tetradymite-type Sb2Te2Se / r²SCAN+D4 / misfit strain for the best simple symmetry-preserving match to MoS2(0001) 24.46 %